First-principles data

We ran PBEsol on Mg2CdZnO4 (space group P3m1) (+2.25% shear strain between [1-100] and [0001]) and found that its elastic strain energy is 0.623 meV/atom and its shear stress τ is 0.682 GPa.

When Cd1 Hg1 S1 Te1 (space group R3m) (+0.75% shear strain between [1-100] and [0001]) is calculated with PET-OMat-S (machine-learned potential), the elastic strain energy is 0.043 meV/atom and the shear stress τ is 0.061 GPa.

When O6 Si2 Ti1 (space group C222) (-2.25% biaxial strain in the (100) plane, other dimensions held) is calculated with PBEsol (remark: doubtful), the elastic strain energy is 12.91 meV/atom.

When ordered AlP0.5As0.5 (space group R3m) (+2.4% biaxial strain in the (0001) plane) is calculated with LDA, the elastic strain energy is 13.08 meV/atom and the ⟨σ∥⟩ (tension positive) is 3.994 GPa.

When In1 Li3 (space group Fm-3m) (-3% uniaxial strain along [110]) is calculated with SevenNet-0 (machine-learned potential), the elastic strain energy is -1.055 meV/atom and the tension-positive uniaxial stress is 0.580 GPa.

We ran PBE on marcasite-type RuSb2 (+0.75% biaxial strain in the (100) plane) and found that its elastic strain energy is 1.583 meV/atom and its ⟨σ∥⟩ (tension positive) is 1.425 GPa.

When Al1 Ga1 N1 P1 (space group P3m1) (+3% shear strain between [11-20] and [1-100]) is calculated with PET-OMat-S (machine-learned potential), the elastic strain energy is 2.851 meV/atom and the shear stress τ is 1.967 GPa.

When B20 NiSi (space group P213) (+4.5% uniaxial strain along [110], other dimensions held) is calculated with PBE (remark: doubtful), the elastic strain energy is 16.09 meV/atom.

We ran LDA on trigonal Te (space group P3121) (+2% uniaxial strain along [1-100], other dimensions held) and found that its elastic strain energy is 2.138 meV/atom and its tension-positive uniaxial stress is 1.048 GPa.

We ran PBE on Al4 As1 In2 P1 Sb4 (space group P3m1) (+1.12% shear strain between [1-100] and [11-20]) and found that its elastic strain energy is 0.195 meV/atom and its shear stress τ is 0.246 GPa.

We ran LDA on ordered Ge0.5Si0.5O2 (space group Cmmm) (+3% uniaxial strain along [010]) and found that its elastic strain energy is 10.89 meV/atom and its tension-positive uniaxial stress is 13.89 GPa.

When In3 Li2 Pb1 Sn2 (space group Pmmm) (+1.5% biaxial strain in the (001) plane) is calculated with PET-MAD-S 1.6 (machine-learned potential), the elastic strain energy is 2.044 meV/atom and the ⟨σ∥⟩ (tension positive) is 0.880 GPa.

We ran EAM (force field) on Co10 Ni1 Pd5 (space group Pm) (+1% uniaxial strain along [001]) and found that its elastic strain energy is 0.728 meV/atom and its tension-positive uniaxial stress is 1.879 GPa.

We ran PBE on SiC4 (space group R3m) (+1% biaxial strain in the (0001) plane) and found that its elastic strain energy is 3.192 meV/atom and its ⟨σ∥⟩ (tension positive) is 6.867 GPa.

When a 2D slab of Hf1 Te5 (+3% biaxial strain in its plane) is calculated with PET-MAD-S 1.6 (machine-learned potential), the elastic strain energy is 15.01 meV/atom and the mean normal membrane stress (tension positive) is 1.644 N/m.

We ran LDA on C15 Au2Pb (+3.6% biaxial strain in the (110) plane, other dimensions held) and found that its elastic strain energy is 38.28 meV/atom and its ⟨σ∥⟩ (tension positive) is 7.460 GPa.

We ran PET-OMat-S (machine-learned potential) on cubic BaTiO3 (space group Pm-3m) (-1.2% biaxial strain in the (111) plane) and found that its elastic strain energy is 4.301 meV/atom and its ⟨σ∥⟩ (tension positive) is -4.475 GPa.

We ran PBEsol on Os1 S1 Sb1 (space group P21/c) (+3% uniaxial strain along [100]) and found that its elastic strain energy is 12.20 meV/atom and its tension-positive uniaxial stress is 7.053 GPa.

When Cu2 Se4 Sn1 Zn1 (space group I-42m) (+0.75% biaxial strain in the (100) plane) is calculated with PBEsol, the elastic strain energy is 0.509 meV/atom and the ⟨σ∥⟩ (tension positive) is 0.510 GPa.

We ran PBEsol on mullite-type Bi2Al4O9 (+6.75% shear strain between [001] and [010]) and found that its elastic strain energy is 13.79 meV/atom and its shear stress τ is 5.448 GPa.

When In4Ga3AlN8 (space group P-4) (+2% biaxial strain in the (001) plane) is calculated with GFN1-xTB (tight binding), the elastic strain energy is 4.092 meV/atom and the ⟨σ∥⟩ (tension positive) is 2.199 GPa.

We ran PBE+D3(BJ) on wurtzite InSb (-0.5% biaxial strain in the (11-20) plane) and found that its elastic strain energy is 0.428 meV/atom and its ⟨σ∥⟩ (tension positive) is -0.377 GPa.

When Fe5 O8 Zn1 (space group F-43m) (-2.4% uniaxial strain along [110]) is calculated with PET-OMat-S (machine-learned potential), the elastic strain energy is 3.627 meV/atom and the tension-positive uniaxial stress is -4.296 GPa.

When ordered Ge0.625Si0.375 (space group P3m1) (-3.6% uniaxial strain along [0001], other dimensions held) is calculated with r2SCAN, the elastic strain energy is 17.95 meV/atom and the tension-positive uniaxial stress is -7.492 GPa.